DFT results

At the rev-vdW-DF2 level, triclinic Sn₂Al₂Si₂O₁₁ (P-1, no. 2) (remark: doubtful: the cell and its end members may not have kept one structure) shows an energy of mixing from Al2Si4O11 and Al2Sn4O11 in the P-1 structure of 94.38 meV/atom.
At the rev-vdW-DF2 level, triclinic SnAl₂Si₃O₁₁ (P1, no. 1) (remark: doubtful: the cell and its end members may not have kept one structure) shows an energy of mixing from Al2Si4O11 and Al2Sn4O11 in the P-1 structure of 49.20 meV/atom.